Ta₉Ni₂Os₄C₅ (I4/mmm); r2SCAN; theoretical band gap: 0.0 eV